{"formula": "amorphous HfO2 with 6.7 OH per nm²", "case": "reaction Hf(NO3)4 → Hf(NO3)3* + NO3* at a full inhibitor layer of (dimethylamino)trimethylsilane (bound by SiMe3(NMe2) + H* → SiC3H9* + C2H7N; 2.5 per nm²), 1.19 nm² cell, gas at 10 Pa", "xc": "transition-state theory on r2SCAN+rVV10", "remark": "not checked against measurements; from a constrained structure, not a true saddle; one patch of a glass that a learned potential made; the top may be a constrained point on the way into the layer; the top of the way in, as none of the reaction's own was located; with estimated vibrations", "activation energy for reaction out of the adsorbed state from the Arrhenius equation at 250 °C [eV]": 0.50, "log₁₀ of the Arrhenius prefactor for the surface reaction starting from the adsorbed state, in s⁻¹, at 250 °C": 10.1, "log10 of the rate constant from the adsorbed state in s⁻¹ at 250 °C": 5.3, "log10(k_−1/s⁻¹) for the reverse step at 250 °C": 3.6, "log10 of the one-way (forward) rate per site in s⁻¹ at 250 °C, with no reverse reaction": -2.9}